Compound, Space group, Method, Electron effective mass [electron masses]
monoclinic InGa3Al2P6, Cm, DFT-PBEsol, 0.12